With r²SCAN+rVV10, we obtain for HNEtMe adsorbed on α-cristobalite SiO2(101) with 4.9 single silanols per nm² (coverage 0.61 per nm², intact) (remark: at best metastable, as a reacted form is lower in r2SCAN+rVV10) a closest H···N hydrogen-bonding contact, surface O-H as donor of 1.43 angstrom and a largest C-N bond length change upon adsorption of 0.019 angstrom.